According to a learned potential, amorphous Al47Mg33Si20 oxide has a mass per unit volume of 2.765 g/cc, an atomic density (N) of 82.28 atoms/nm³ and an average cation coordination of 4.401.
According to r2SCAN+rVV10, amorphous Sb28Ga13Se59 (remark: a learned potential made the glass) has a density (d) of 5.049 g/cc, a modulus of elasticity in tension of 23.0 GPa, a mean coordination number ⟨r⟩ of 2.77, an average nearest-neighbor bond length of 2.567 angstrom and a formation energy relative to the pure elements of -0.329 eV/atom.
According to r2SCAN, glassy antimony-selenium (46 at.% Sb and 54 at.% Se) (remark: a learned potential made the glass) has a static relative permittivity εr of 28.4.
At the r2SCAN level, melt-quenched amorphous nickel-tungsten-silicon (56 at.% Ni, 24 at.% W and 20 at.% Si) (remark: a learned potential made the glass) shows a density (d) of 11.34 g/cc, a mean coordination number ⟨r⟩ of 12.2, an average nearest-neighbor bond length of 2.569 angstrom and a formation energy relative to the pure elements of -0.124 eV/atom.
At the r2SCAN level, glassy Ca/Si-doped Al2O3 (12 cation % Ca and 10 cation % Si) (remark: a learned potential made the glass) shows a static relative permittivity εr of 8.51.
According to HSE06, glassy Al-Sc-Si-O (cation ratio Al:Sc:Si = 50:30:20) (remark: a learned potential made the glass) has a calculated band gap including tail states of 5.59 eV.
At the r2SCAN with HSE06's shift level, glassy Y-doped SiO2 (23 cation % Y) (remark: a learned potential made the glass) shows a calculated optical band gap (Tauc) of 6.65 eV and a refractive index n at λ = 633 nm of 1.594.
At the r2SCAN level, glassy Al/In-doped ZnO (15 cation % Al and 5 cation % In) (remark: a learned potential made the glass) shows a static relative permittivity εr of 11.2.